Computed values

Task: estimate the r²SCAN result for InYb₂ (space group Pnma).
Answer: interband ε2 (3 eV) 7.3 and interband ε2 (5 eV) 4.9

Task: estimate the r²SCAN+rVV10 result for CdCeTlTe₃ (space group Cmcm).
Answer: energy above hull 16 meV/atom, cohesive energy 3.58 eV/atom, density 6.77 g/cm³ and formation energy with spin-orbit coupling -0.956 eV/atom

Task: estimate the r²SCAN result for NiMgY (space group Pmma).
Answer: nearest neighbours (Ni–Ni) 2.38 Å, nearest neighbours (Mg–Ni) 2.63 Å and nearest neighbours (Y–Ni) 2.88 Å

Q: What does r²SCAN give for CuPd₆Mn (space group P4/mmm)?
A: The plasma frequency is 4.62 eV, the rms Fermi velocity is 3.51 ×10⁵ m/s, the resistivity times mean free path is 10.2 ×10⁻¹⁶ Ω m², the lowest plasma frequency is 4.25 eV, the highest plasma frequency is 4.80 eV and the resistivity times mean free path along best axis is 9.57 ×10⁻¹⁶ Ω m².

Q: What does r²SCAN give for Sr2PdZnN (space group P21/m)?
A: The plasma frequency is 3.30 eV, the rms Fermi velocity is 4.64 ×10⁵ m/s, the resistivity times mean free path is 25.4 ×10⁻¹⁶ Ω m², the lowest plasma frequency is 1.63 eV, the highest plasma frequency is 4.98 eV and the resistivity times mean free path along best axis is 14.1 ×10⁻¹⁶ Ω m².

Task: estimate the r²SCAN result for Zn₅CuCa₆ (space group Cmmm).
Answer: colour CIELAB (L*) 74, colour CIELAB (a*) 2, colour CIELAB (b*) -4 and colour CIELAB (C*) 4

Task: estimate the r²SCAN+rVV10 result for BiCa₂SrN (space group P4/mmm).
Answer: field gradient Vzz (Sr) -17.5 ×10²¹ V/m², field gradient's asymmetry (Sr) 0.00, quadrupole coupling size (Sr) 129 MHz, highest NQR line (Sr) 21.5 MHz, field gradient Vzz (Ca) -9.56 ×10²¹ V/m² and field gradient's asymmetry (Ca) 0.02

Q: What does r²SCAN+rVV10 give for Pt₂TlS₃ (space group R-3m)?
A: The energy above hull is 6 meV/atom, the cohesive energy is 4.49 eV/atom, the density is 8.76 g/cm³ and the formation energy with spin-orbit coupling is -0.488 eV/atom.

Task: estimate the r²SCAN+U+rVV10 result for VTlAsI₆ (space group P312).
Answer: field gradient Vzz (Tl) -3.67 ×10²¹ V/m², field gradient's asymmetry (Tl) 0.00, field gradient Vzz (V) 0.25 ×10²¹ V/m², field gradient's asymmetry (V) 0.00, quadrupole coupling size (V) 0.311 MHz and highest NQR line (V) 0.067 MHz

Task: estimate the r²SCAN result for Sn₄CuFeSr₂ (space group Amm2).
Answer: volume 25.8 Å³/atom

Task: estimate the r²SCAN shifted to the HSE06 gap result for Nb₃Sb₂Te₅ (space group I-43m).
Answer: direct absorption at 589 nm 28 per μm and efficiency of an ideal solar cell 0.5 μm thick by direct absorption 25.1 %

Task: estimate the r²SCAN+rVV10 result for PbFr₂Br₂Cl₂ (space group I4/mmm).
Answer: quadrupole coupling size (Br) 69.8 MHz, highest NQR line (Br) 34.9 MHz, field gradient Vzz (Cl) 7.89 ×10²¹ V/m², field gradient's asymmetry (Cl) 0.17, quadrupole coupling size (Cl) 15.6 MHz and highest NQR line (Cl) 7.83 MHz